First-principles data

| Compound | Symmetry | System | Functional | Remark | Result |
|---|---|---|---|---|---|
| bare W(110) | - | reaction Hf(NMe2)4 → C8H23HfN4* + H* (by C-H scission; Hf(NMe2)4 = tetrakis(dimethylamido)hafnium) at a full inhibitor layer of aniline (bound by aniline → C6H6N* + ½ H2; 2.0 per nm²), less one molecule per cell,, 1.48 nm² cell, gas at 10 Pa | transition-state theory on optB88-vdW//r2SCAN+rVV10 | not checked against measurements; an unconfirmed saddle; with estimated vibrations | Arrhenius activation energy of the reaction from the adsorbed state (250 °C) 0.46 eV; log10 of the rate constant of the reaction from the adsorbed state in s⁻¹ (250 °C) 8.7; log10 of the reverse rate constant in s⁻¹ (250 °C) -1.5; log10 of the reaction probability per collision (250 °C) 0.0 |
| amorphous gallium-zinc oxide (1:5 Ga:Zn) | - | O atom (bonded to 4 Zn; 3.58 Å from the defect) at an O vacancy holding two H (charge 0; as two H on metals; the missing O was bonded to 4 Zn; nearest metals Zn at 1.7 Å, Zn at 1.8 Å, Zn at 2.8 Å, Zn at 2.9 Å and Zn at 3.7 Å) | DFT-r2SCAN | not checked against measurements; a learned potential made the glass; with the core hole its sign may differ | initial-state O 1s binding-energy shift (relative to its element's mean in the defect-free film) -0.24 eV; initial-state O 1s binding-energy shift (relative to the same atom without the defect) -0.04 eV |
| Rh2Si | Pnma | Si on Rh's site paired with one Rh vacancy | DFT-r2SCAN | not checked against measurements | migration volume (along b) 0.6 Å³; Vineyard attempt frequency (along b) 12 THz; magnitude of the saddle's imaginary frequency (along b) 2.3 THz |
| F⁻-induced Al–N bond scission in the AlN model cluster Al(OH)<sub>2</sub>(H<sub>2</sub>O)-NHAl(OH)<sub>2</sub>(H<sub>2</sub>O) in water | - | 3 additional explicit water molecules, 1 M etchant, pathway in which the metal first binds the incoming group | ωB97M-V/SMD//B3LYP-D4 | this method missed its lab check; the metal has fewer neighbors than in many solids, so may react far more easily than its film; the metal may hold too few waters; ωB97M-V's barriers on metals are below measured ones; forms with a further bridge, which can be much lower, were left out | gas-phase electronic part of the Gibbs energy barrier at 25 °C 47.8 kJ/mol; continuum solvation part of the Gibbs energy barrier at 25 °C 7.3 kJ/mol; zero-point part of the Gibbs energy barrier at 25 °C -6.3 kJ/mol; thermal enthalpy part of the Gibbs energy barrier at 25 °C -1.7 kJ/mol; entropic (-TΔS) part of the Gibbs energy barrier at 25 °C 4.4 kJ/mol |
| amorphous HfO<sub>2</sub> with 6.7 OH/nm² | - | reaction O-H* + Hf(NMe2)4 → O-Hf(NMe2)3* + HNMe2 (Hf(NMe2)4 = tetrakis(dimethylamido)hafnium) at a full inhibitor layer of trichloro(propyl)silane (bound by Si(nPr)Cl3 + H* → SiC3H7Cl2* + HCl; 2.5 per nm²), less one molecule per cell,, at a gas pressure of 10 Pa, in a 1.19 nm² simulation cell | transition-state theory on ωB97M-V//r2SCAN+rVV10 | not checked against measurements; a surface atom is drawn up, over an unknown barrier; from a constrained structure, not a true saddle; one patch of a glass that a learned potential made; the top may be a constrained point on the way into the layer; with estimated vibrations | log10 of the net rate per site in s⁻¹, ignoring competing reactions (150 °C) -8.0; log10 of the net rate per site in s⁻¹, ignoring competing reactions (250 °C) -7.5; log10 of the net rate per site in s⁻¹, ignoring competing reactions (350 °C) -7.1 |
| 4H-SiC | - | Pd<sub>Si</sub> defect, at the h site of Si, total magnetic moment 1 μ_B for q = +1 and 2 μ_B for q = 0 | DD-r2SCAN | - | transition level above valence band (+1/0) 1.06 eV; transition level below conduction band (+1/0) 2.44 eV |
| RhAl | Pm-3m, No. 221 | Pd substituting for Rh at the (110) antiphase boundary, R = 1/2[1-11], after in-plane sliding away from the ideal structure | RPBE on r2SCAN geometries | not checked against measurements | segregation energy (on the site nearest the fault plane, negative if bound) -0.623 eV |
| the gas-phase dissociative electron attachment e⁻ + MoO(NMe2)2 → Mo(NMe2)2⁻ + O | - | - | ωB97M-V//ωB97X-D3(BJ) | not checked against measurements | thermochemical threshold energy at 0 K 6.13 eV |
| the reaction CH3CHCH2* → CH3CHCH* + H* on Al-terminated θ-CuAl2(001) | - | - | r2SCAN+rVV10//rev-vdW-DF2 | not checked against measurements | reaction energy (each species adsorbed separately) 0.20 eV |
| MgO in the rock-salt structure | - | single-domain R-3m phase at 0 K, (111) thin film with -2% in-plane biaxial strain, axes a<sub>pc</sub> ≤ b<sub>pc</sub> ≤ c<sub>pc</sub>, strain held fixed | r2SCAN+rVV10 with PBEsol's Born charges and ε∞ | not checked against measurements; r2SCAN+rVV10 misses the rise in permittivity seen in real (Be,Mg)O films | mean static permittivity 8.64; static permittivity normal to the film 8.68; static permittivity along a 8.64; static permittivity along b 8.64; static permittivity along c 8.64 |
| amorphous gallium-zinc oxide (1:2 Ga:Zn) | - | O atom (neighbours Ga at 1.84 Å (which has 4 O), Zn at 1.96 Å (4 O), Zn at 2.01 Å (4 O); H at 2.17 Å; 2.17 Å from the defect) at interstitial H (charge 0; as H on metal; nearest metals Zn at 1.8 Å, Zn at 2.3 Å, Zn at 2.4 Å, Ga at 2.7 Å and Ga at 2.8 Å) | LAK on r2SCAN geometries | a learned potential made the glass; the structure isn't a minimum in HSE06; this form is never the stable one in HSE06 | net s spin on the atom (in its PAW sphere) 0.008 electrons; net p spin on the atom (in its PAW sphere) 0.184 electrons |
| CH<sub>3</sub>CH(CH<sub>2</sub>)NCHCHNCH(CH<sub>3</sub>)CH<sub>3</sub> adsorption on Ni-terminated δ-Ni<sub>2</sub>Si(100), axes ordered b < a < c | - | - | r2SCAN+rVV10//rev-vdW-DF2 | the same calculation in rev-vdW-DF2 missed its lab check | formation energy (against CH4(g), NH3(g) and H2(g)) 7.44 eV |
| InGaZnO<sub>4</sub> in a low-density amorphous state at 5.53 g/cm³ | - | O atom (bonded to 2 In, 1 Ga and 1 Zn; to 2 In and 1 Ga without the defect; 3.41 Å from the defect) at interstitial H (charge -1; as a hydroxyl; nearest metals Ga at 2.4 Å, In at 2.8 Å, In at 2.8 Å, Ga at 2.9 Å and Zn at 2.9 Å) | HSE06 on r2SCAN geometries | such values missed their lab check; a learned potential made the glass; it may ionize in a larger cell; metals trap two of the electrons, and in HSE06 such forms are almost never as stable as charge +1; includes a lasting rearrangement of the glass | quadrupole coupling C_Q of ¹⁷O 4.36 MHz |
| gaseous ClO2F | - | name: fluorodioxochlorine | ωB97X-D3(BJ) | - | zero-point energy 0.286 eV |
| Ru(0001)-p(2×2)-O (θ = 1/4, hcp sites) | - | surface Ru atom (bonded to O and 9 Ru, and to C and Co of the adsorbate; 1.1 Å below the adsorbate-free surface's top heavy atom; one of 2 alike) beside intact adsorbed CoCp(CO)2, adsorbed at an areal density of 0.99/nm² | RPBE ΔSCF on r2SCAN+rVV10 geometries | its lab check passed, but had no case like this | core-level Ru 3d5/2 binding energy (from the Fermi level, calibrated to one measured line) 280.15 eV; core-level Ru 3d5/2 binding-energy shift (relative to the substrate's own line) 0.16 eV |
| one Pd atom on a suspended 1H-MoS<sub>2</sub> monolayer having a single upper-face S vacancy, with 4% biaxial tensile strain | - | adatom arriving from the upper side, at its relaxed position | r2SCAN+rVV10 | this method missed its lab check | height above the sheet's mid-plane 1.75 Å |